Within r2SCAN meta-GGA, MgGe2 (space group R-3m) is found to have a bulk modulus of 60 GPa. Within HSE06 hybrid DFT, AlIn7P8 (space group Amm2) is found to have a computed band gap of 1.68 eV. Within r2SCAN meta-GGA, Pb2ZnY (space group P4/nmm) is found to have a density of 9.468 g/cm³, a mean distance to the nearest neighbour of 3.043 Å, a lattice constant a of 4.476 Å, a lattice constant c of 9.954 Å and a mean distance from the Pb site to its 8 nearest neighbours of 3.174 Å. Zn2CrAl3O8 (space group R-3m) was studied in HSE06 hybrid DFT, where its largest spin moment on one atom equals 2.887 μB. Cd2Si (space group Fm-3m) was studied in DFT-LDA, where its density of states within about 0.2 eV of the Fermi level equals 0.257 states/eV per atom and its mean Fermi velocity equals 9.446 10⁵ m/s. Al4MnLa (space group Pmma) was studied in PET-OMat-S (machine-learned potential), where its volume equals 18.9 Å³/atom. Within r2SCAN+SOC, ScPd2Sb (space group P63/mmc) is found to have a volume of 18.6 Å³/atom. Within HSE06+D3, Ta2Se5 (space group Pmmn) (-3% biaxial strain in the (001) plane) is found to have a computed smallest direct gap of 1.153 eV, an energy relative to the unstrained cell of 14.07 meV/atom and a mean in-plane stress, positive in tension of -2.164 GPa.